First-principles data

Q: What does LDA give for cubic Si4C3Ge [No. 215] (+1.5% isotropic strain within the (001) plane) (remark: doubtful: the k-mesh, or the interpolation on it, may be too coarse)?
A: The density of states within about 0.2 eV of the Fermi energy is 0.137 states/eV per atom.

Task: estimate the PBEsol+D3 result for In4Bi [P-3m1] (+1.6% uniaxial strain along [1-100]).
Answer: density of states within about 0.2 eV of the Fermi energy 0.440 states/eV per atom

Q: What does rev-vdW-DF2 give for rhombohedral La2PtS [No. 166] (same cell size and shape as La2PtSe)?
A: The density of states within about 0.2 eV of the Fermi energy is 0.754 states/eV per atom and the avg. Fermi velocity v_F is 2.610 10⁵ m/s.

Q: What does HSE06 give for MgSc3Mn2 [P4/mmm] (on the lattice of MgSc3Ru2)?
A: The density of states within about 0.2 eV of the Fermi energy is 0.640 states/eV per atom, the spin polarization around the Fermi energy is -18.46 % and the maximum site-projected spin moment is 4.154 μB.